{"compound": "CrB5", "space_group": "P-6m2", "method": "DFT (r2SCAN)", "volume [Å3/atom]": 7.6}
{"compound": "Pd13Te3", "space_group": "Fd-3m", "method": "DFT (r2SCAN)", "bulk modulus K [GPa]": 148}
{"compound": "SnHgSe", "space_group": "Cmme", "system": "(023) surface", "method": "r2SCAN+rVV10", "surface energy [J/m^2]": 0.39}
{"compound": "SmRb3Sb2", "space_group": "Pccm", "method": "hybrid DFT (HSE06)", "remark": "4f levels left out", "computed bandgap energy [eV]": 1.44}
{"compound": "Ca3LaAs3", "space_group": "R3c", "method": "r2SCAN+rVV10", "ΔHf [eV/atom]": -1.52}
{"compound": "BiSb2Se5", "space_group": "P2_1/m", "method": "r2SCAN+rVV10", "ΔHf [eV/atom]": -0.30}
{"compound": "GeSiN2S", "space_group": "C2", "method": "r2SCAN+rVV10", "ρ [g cm⁻³]": 3.65, "E_hull (compound itself excluded from the hull) [meV per atom]": 61, "E_coh per atom [eV/atom]": 5.05}
{"compound": "V6AsP", "space_group": "F4_132", "method": "DFT (r2SCAN)", "volume [Å3/atom]": 12.6}